| Crystal | Case | Functional | Remark | Result |
|---|---|---|---|---|
| gaseous Cu(nacnac)(N2) | name: (N,N'-dimethyl-2,4-pentanediiminato)(dinitrogen)copper | r2SCAN-D4//ωB97X-D3(BJ) | not checked against measurements | ionization energy without geometry relaxation 6.64 eV; ionization energy (adiabatic) 6.62 eV |
| gaseous Mo(CO)5(py) | name: pentacarbonyl(pyridine)molybdenum | B2GP-PLYP-D3(BJ)//ωB97X-D3(BJ) | not checked against measurements | ionization energy without geometry relaxation 7.60 eV; ionization energy (adiabatic) 7.39 eV; vertical EA 0.35 eV; adiabatic electron affinity 0.66 eV; anion vertical electron detachment energy (VEDE) 0.71 eV |
| gaseous V(NHMe)4 | name: tetrakis(methylamido)vanadium | B2GP-PLYP-D3(BJ)//ωB97X-D3(BJ) | not checked against measurements | ionization energy without geometry relaxation 6.21 eV; ionization energy (adiabatic) 5.53 eV; adiabatic electron affinity 0.14 eV |
| gaseous Mg(OH)(acac) | name: (acetylacetonato)(hydroxo)magnesium | B2GP-PLYP-D3(BJ)//ωB97X-D3(BJ) | not checked against measurements | ionization energy without geometry relaxation 9.01 eV; ionization energy (adiabatic) 8.57 eV; adiabatic electron affinity 0.20 eV; anion vertical electron detachment energy (VEDE) 0.49 eV |
| gaseous BCl2(dmae) | name: dichloro(2-dimethylaminoethoxy)borane | CCSD(T)//ωB97X-D3(BJ) | not checked against measurements | ionization energy without geometry relaxation 9.98 eV; ionization energy (adiabatic) 9.37 eV |